Formula	Space group	System	Method	Remark	Result
MnV5O12	C2	-	r2SCAN+U	without LO-TO splitting	ω_max(Γ) 796 1/cm
MgBe3Se4	P-43m	-	DFT-HSE06	-	theoretical energy band gap 3.63 eV
NaAlSi₆O(CN₂)₄N₆	P2₁	(100) surface	DFT-r2SCAN	-	specific surface energy 1.27 J m⁻²
KZn4As2P	P4/mmm	-	DFT-HSE06	or more	effective mass m* of electrons along the axis of largest mass from the HSE06 hybrid functional 50 m₀
Tl₂Ti₂O₇	Pnma	-	DFT-r2SCAN	-	theoretical minimum direct band gap 0.52 eV
Cs₂MnO₃	Cmce	temperature: 300	Boltzmann equation in PET-OMat, on a structure that the potential relaxed and DFT didn't	-	MLIP-BTE fraction of phonon thermal conductivity arising from intermode tunneling at 300 K 24.59 %; relative weight of the four-phonon channel in the scattering of phonons that carry heat, from MLIP-based Boltzmann transport at 300 K 12.3 %; Λ at κ_cum/κL = 0.5 (MLP-based phonon BTE, 300 K) 3.1 nm; lattice contribution to the a-axis thermal conductivity at 300 K (MLFF + BTE) 1.02 W/(m·K); lattice thermal conductivity along the b axis at 300 K from the Boltzmann transport equation with a machine-learning potential 0.47 W/(m·K); phonon thermal conductivity along the c axis at 300 K from the BTE with an ML potential 0.49 W/(m·K)
Ti5Al2C3	R-3m	-	DFT-r2SCAN	-	G-modulus 132 GPa; Young's modulus 310 GPa
LiPtTe₂	P-3m1	-	r2SCAN+rVV10	-	hyperbolic bandwidth 0.00 eV; chroma C* 4; L* colour parameter 77; a* value -4; CIELAB b* 2; lowest of the three principal plasma energies 4.39 eV
AgCuAl2Te4	I-42m	temperature: 300	Boltzmann equation in r2SCAN	-	average κL at 300 K (BTE, r2SCAN) 3.78 W/(m·K); 300 K lattice thermal conductivity (LTC) in the lowest-κ direction from r2SCAN Boltzmann transport calculations 3.01 W/(m·K); highest-to-lowest directional ratio of lattice thermal conductivity κl at 300 K obtained by solving the BTE with r2SCAN force constants 1.38; mean relative phonon linewidth at 300 K (BTE, r2SCAN) 1.70 %; fraction of the phonon thermal conductivity carried by interband tunneling at 300 K (r2SCAN BTE) 2.00 %
HfZrBr8	P2	-	r2SCAN+rVV10	-	magnetic moment 0.00 μB/atom
Cs3Ag	P63/mcm	spin-orbit: if heavy	anisotropic Eliashberg theory in r2SCAN	-	anisotropic Migdal–Eliashberg critical temperature Tc (r²SCAN, SOC-corrected where applicable) 0.0 K
ordered Ge₁.₅Si₀.₅Te₃	P1	-	derived from AMSET without the carriers' screening of phonons (r2SCAN's bands fitted to HSE06's, with spin-orbit coupling), and from the phonons' Boltzmann equation (r2SCAN+rVV10)	-	figure of merit zT at 600 K and optimal electron doping, with κl scaled from its 300 K value 0.77
Rb₃Ge₂Br₇	P2₁/c	(100) surface	r2SCAN+rVV10	-	VBM depth below vacuum 5.25 eV
Y₂Sc₄Si₆O₂₁	C2	-	DFT-r2SCAN	-	formation energy -3.46 eV/atom
In5Te6	C2/m	-	r2SCAN+rVV10	-	formation energy -0.41 eV/atom
Bi₄WO₈Te	Ima2	(100) surface	DFT-r2SCAN	-	VBM depth below vacuum 5.42 eV
ZnAuPS₄	I-4	-	r2SCAN+rVV10	-	mean atomic volume 19.9 Å3/atom
Ti₃WO₈	P2/m	-	r2SCAN+U	-	maximum atomic magnetic moment μ_max 0.84 μ_B; magnetization 0.00 T; min(E_non-FM) − EFM -129.8 meV per magnetic atom
LiInSi	F-43m	-	G0W0 with spin-orbit coupling	-	theoretical energy band gap 0.57 eV
Na₃MgP	P4/nmm	-	DFT-r2SCAN	-	G-modulus 11 GPa; Young's modulus 27 GPa
LiTl₂ZnScTe₄	R3m	-	DFT-r2SCAN	-	theoretical minimum direct band gap 0.84 eV
rock-salt tin selenide	-	-	r2SCAN+rVV10	-	magnetic moment 0.00 μB/atom
CsSnAs	P6₃mc	temperature: 600, bands: hse06, carriers: holes, doping: 19	AMSET without the carriers' screening of phonons (r2SCAN's bands fitted to HSE06's, with spin-orbit coupling)	-	AMSET thermopower at 600 K for 10¹⁹ cm⁻³ hole doping 293 μV/K
NbOsSn	F-43m	-	DFT-r2SCAN	-	bulk elastic modulus 182 GPa